r2SCAN+U run on PuPbSr2O6 (P2_1/c) finished: heat of formation = -2.67 eV atom⁻¹